Computed values

PBE+D3(BJ) predicts that an atomically thin sheet of hexagonal In1 S1 (P6₃/mmc) (1-layer) has an EA of 4.52 eV.

HSE06@PBE predicts that a sheet of InGa5S6 (remark: doubtful) has an EA of 3.75 eV.

DFT (PBE) predicts that the (1 1 0) tetragonal Al1 N2 Sc1 surface (P4/mmm) (12.8 Å thin film) has an EA of 2.31 eV.

DFT (PBEsol) gives the (001) surface of galena (PbS) (Fm-3m) (12.0 Å film) an EA of 3.31 eV. In the lab, PbS (Fm-3m) shows an electron affinity of 4.6 eV (300 K).

r2SCAN meta-GGA gives the (112̄0) hexagonal Li₃P surface (8.5 Å thin film) an EA of 2.80 eV.

HSE06 hybrid DFT predicts that the (101̄0) trigonal Mg2 O3 Zn1 surface (P3̄m1) (10.4 Å thin film) has an EA of 3.72 eV.

HSE06 hybrid DFT gives the (1 0 0) tetragonal O4 Ti1 Zr1 surface (I4̄m2) (7.8 Å thin film) an EA of 3.16 eV.

DFT-LDA predicts that the (112̄0) rhombohedral F2 Na1 Tl1 surface (R3̄m) (5.2 Å thin film) has an EA of 2.57 eV.

DFT (PBEsol) gives the (0001) β-Ge₃N₄ surface (7.8 Å thin film) an EA of 5.21 eV.

r2SCAN meta-GGA predicts that the (11-20) surface of KYS2 (R-3m) (10.1 Å film) has an EA of 2.24 eV.

DFT-LDA gives the (112̄0) monoclinic Al3 As5 Ga2 surface (Cm) (8.0 Å thin film) an EA of 4.35 eV.

DFT-LDA gives the (0 0 1) α-cristobalite SiO₂ surface (8.6 Å thin film) an EA of 4.57 eV. Experiment gives SiO2 (amorphous) an electron affinity of 0.9 eV (298 K).